{"formula": "clean W(110)", "case": "tetrakis(ethylmethylamido)hafnium adsorbed on a full inhibitor layer of ethanol (bound by EtOH → C2H5O* + ½ H2; 6.7 per nm²), less one molecule per cell,, 1.48 nm² cell", "xc": "r²SCAN+rVV10", "remark": "the reference layer relaxed to a lower form", "minimum interatomic distance between N of the adsorbed molecule and H of the inhibitor layer [angstrom]": 2.65, "height of the precursor's Hf relative to the undisturbed layer's topmost non-H atom [angstrom]": 3.7, "q_Bader of the adsorbed molecule [e]": 0.01}
{"formula": "bare Cu(111)", "case": "tetrakis(ethylmethylamido)hafnium adsorbed on a full inhibitor layer of 3-hexyne (bound by hexyne → C6H9* + ½ H2; 2.7 per nm²), 1.48 nm² cell", "xc": "r²SCAN+rVV10", "minimum interatomic distance between N of the adsorbed molecule and H of the inhibitor layer [angstrom]": 2.61, "height of the precursor's Hf relative to the undisturbed layer's topmost non-H atom [angstrom]": 3.1, "q_Bader of the adsorbed molecule [e]": 0.01}